Simulation summary

With DFT-HSE06, we obtain for antisite nitrogen on the boron sublattice in hexagonal BN (at the measured lattice, charge -1, spin 1/2, about Cs symmetry, nucleus: B with 3 N at 1.45 to 1.48 Å, 2.5 Å from the atom with the most spin, mean of 2 alike) (remark: a lower, rearranged state exists; in a test radical the isotropic part was over 25% off the all-electron value) an isotropic ¹¹B hyperfine coupling a of 10.3 MHz and an axial ¹¹B hyperfine coupling b (A∥ = a + 2b) of 2.08 MHz.